r2SCAN+rVV10 on rescaled r2SCAN geometries predicts that O at a vacancy trap on the Ta sublattice of Ta₂C (space group P-3m1) (remark: not checked against measurements) has a log10 of the vacancy concentration per host atom required to trap 50% of the O at 100 °C of -21.2, a log10 of the vacancy concentration per host atom required to trap 50% of the O at 400 °C of -12.1 and a log10 of the vacancy concentration per host atom required to trap 50% of the O at 800 °C of -7.8.